Computed values

| Crystal | Symmetry | System | Method | Remark | Result |
|---|---|---|---|---|---|
| MgO<sub>4</sub>SiZn | Cm | Ga substituting for Si (site 1 of 2), 1 in every 4 substituted | PBEsol | - | net magnetic moment of the simulation cell (spin only) 1 Bohr magnetons; maximum spin magnetic moment on a single atom 0.372 Bohr magnetons |
| Mg2VO4 | Fd-3m | Pd substituting for Mg, 1 in 16 | HSE06 | - | net magnetic moment of the simulation cell (spin only) 6 Bohr magnetons; maximum spin magnetic moment on a single atom 1.115 Bohr magnetons |
| M'-O<sub>4</sub>TaY | P2/c | Cd substituting for Y, 1 in every 4 substituted | PBEsol | - | net magnetic moment of the simulation cell (spin only) 0.988 Bohr magnetons; maximum spin magnetic moment on a single atom 0.125 Bohr magnetons |
| CuPS<sub>3</sub> | P4<sub>2</sub>/mnm | Pt substituting for Cu, doped with 25% platinum | PBEsol | doubtful | net magnetic moment of the simulation cell (spin only) 0.222 Bohr magnetons; maximum spin magnetic moment on a single atom 0.061 Bohr magnetons |
| CuHf<sub>2</sub>InO<sub>6</sub> | R3 | neutral Hf monovacancy (site 1 of 2), 40-atom host supercell | r²SCAN+D3(BJ) | doubtful | net magnetic moment of the simulation cell (spin only) 4 Bohr magnetons; maximum spin magnetic moment on a single atom 0.851 Bohr magnetons |
| Rb2CoSe2 | Ibam | Mn substituting for Co, 1 in 6 | r2SCAN | not the ground state | net magnetic moment of the simulation cell (spin only) 20 Bohr magnetons; maximum spin magnetic moment on a single atom 4.405 Bohr magnetons |
| low cristobalite (O<sub>2</sub>Si) | - | Nb substituting for Si, doped with 12.5% niobium | HSE06 | - | net magnetic moment of the simulation cell (spin only) 1 Bohr magnetons; maximum spin magnetic moment on a single atom 0.450 Bohr magnetons |
| CaPdSeO6 | P312 | neutral H interstitial, 27-atom cell | MN15-L | - | net magnetic moment of the simulation cell (spin only) 1 Bohr magnetons; maximum spin magnetic moment on a single atom 0.625 Bohr magnetons |
| Tl4Br3At | Cmmm | Hg substituting for Tl (next to 2 At and 4 Br), 1 in 16 | PBEsol | doubtful | net magnetic moment of the simulation cell (spin only) 0.333 Bohr magnetons; maximum spin magnetic moment on a single atom 0.115 Bohr magnetons |
| Rb2PdO2 | Immm | F substituting for O, 1 in 14 | r²SCAN+D3(BJ)-ATM | - | net magnetic moment of the simulation cell (spin only) 1 Bohr magnetons; maximum spin magnetic moment on a single atom 0.597 Bohr magnetons |
| elpasolite-type F<sub>6</sub>FeK<sub>2</sub>Li | Fm-3m | neutral F self-interstitial, 30-atom host supercell | r2SCAN | - | net magnetic moment of the simulation cell (spin only) 14 Bohr magnetons; maximum spin magnetic moment on a single atom 4.130 Bohr magnetons |
| Cl<sub>3</sub>LiZn | Cmc2<sub>1</sub> | Ga substituting for Zn, 1 in every 6 substituted | rVV10 | - | net magnetic moment of the simulation cell (spin only) 1 Bohr magnetons; maximum spin magnetic moment on a single atom 0.289 Bohr magnetons |
| Hf2Pt2AlSb | Fdd2 | neutral Hf vacancy, 24-atom cell | AM05 | doubtful | net magnetic moment of the simulation cell (spin only) 0.013 Bohr magnetons |
| Mg2Cd2S3Te | P3m1 | Sb substituting for Te, 1 in 4 | r²SCAN+rVV10 | doubtful: the moment doesn't fit the electron count, so bands are partly filled on this k-mesh | net magnetic moment of the simulation cell (spin only) 0.556 Bohr magnetons; maximum spin magnetic moment on a single atom 0.166 Bohr magnetons |
| Au<sub>2</sub>BaO<sub>2</sub> | I4<sub>1</sub>/amd | neutral interstitial H, 30-atom host supercell | PBEsol | doubtful | net magnetic moment of the simulation cell (spin only) 0.333 Bohr magnetons; maximum spin magnetic moment on a single atom 0.042 Bohr magnetons |
| Cs<sub>2</sub>I<sub>6</sub>NaV | P-3m1 | neutral Cs monovacancy, 30-atom host supercell | HSE06 | - | net magnetic moment of the simulation cell (spin only) 5.29 Bohr magnetons; maximum spin magnetic moment on a single atom 2.051 Bohr magnetons |